Crystal	Space group	System	Method	Remark	Result
BeCuAlSe₃	Cm	-	PET-OMAD-S (machine-learned potential)	-	bulk modulus K 71 GPa
In₃AlPAs₃	Pmm2	at a pressure of 2 GPa	r2SCAN+rVV10+SOC	-	calculated smallest valence-to-conduction band gap at the same k-point 0.892 eV
SrCaZn₂Te₂O₁₀	C2	-	AM05+U	doubtful	harmonic mean of the directional hole effective masses 2.269 m₀
β-ZrSi	Cmcm	+3% biaxial strain in the (010) plane, other dimensions held	DFT-HSE06	-	lowest optical-branch frequency at the BZ center (negative for an imaginary mode) 136.3 cm^-1
La₃Bi₂Se	Immm	-	DFT-r2SCAN	-	heat of formation -1.61 eV atom⁻¹
Mg4LaCd	P4/mmm	-	DFT-HSE06	-	calculated E_g 0.00 eV
Hf₂SnAs₃	P4̄m2	-	DFT-r2SCAN	-	ρ_0 × λ (∥ c) 40.76 10⁻¹⁶ Ω m²
ordered CdSe₀.₅Te₀.₅	I4̄2d	at a pressure of 0.5 GPa	r2SCAN+SOC	-	average volume per atom 31.5 Å3/atom
IrAg₇	Fm3̄m	-	DFT-r2SCAN	-	lowest optical-branch frequency at the BZ center (negative for an imaginary mode) 75.80 cm^-1
Cu2C4N2H4IBr	P1	-	HSE06+D3	-	calculated E_g 2.02 eV
Mg2Sb2S4BrCl	Cm	-	DFT-r2SCAN	-	heat of formation -1.12 eV atom⁻¹
KBa₂SbO	P4/mmm	-	DFT-PBEsol	-	bulk modulus K 40 GPa
Nb₂WSi₆	C222	at the lattice parameters of V₂WSi₆	DFT-r2SCAN	-	lowest optical-branch frequency at the BZ center (negative for an imaginary mode) 156.8 cm^-1
CdMg₃S₂Te₂	Pm	(001) biaxial strain, ε = -0.75%	DFT-r2SCAN	-	average volume per atom 28.2 Å3/atom
Mg2Cu3S4Te	R3m	-1.5% uniaxial strain along [0001]	rVV10	-	DOS within ~0.2 eV of E_F 0.687 states/eV per atom
LiAg₃TiSe₂S₂	Cmm2	-	SevenNet-0+D3(BJ) (machine-learned potential)	-	heat of formation -0.61 eV atom⁻¹